First-principles data

amorphous phase of MgSiO3, reaction Mg-O + NH3 → Mg-NH2 + H-O of one molecule with one Mg-O bond, representative Mg–O bond of 2.09 Å, attacked Mg 5-coordinated by O, leaving O bonded to 1 Si and 3 Mg at 91°, 95° and 104° to the bond, transition state / r2SCAN+rVV10 (remark: a learned potential made the glass; other bonds change too; a higher saddle may lie on the way) / r(Mg_attacked–O_leaving): 2.84 angstrom / Mg–N_mol distance at the attacked Mg: 2.74 angstrom / distance between the N of the molecule and the transferred H: 1.05 angstrom / r(leaving O···transferred H): 1.50 angstrom